* bare Co(0001) surface, surface Co atom (bonded to 9 Co, and to Cl and Sn of the adsorbate; 0.1 Å above the adsorbate-free surface's top heavy atom) beside reacted SnCl4 (split into Sn (on Co) and 4 × Cl (on Co)), coverage 1.19 per nm²: RPBE ΔSCF on r2SCAN+rVV10 geometries (remark: its lab check passed, but had no case like this; its calibration, in a metal, may not carry over; other products may be lower; about the mean of a spin-split line) Co 2p3/2 core-level binding energy relative to EF (calibrated against one experimental peak) 778.09 eV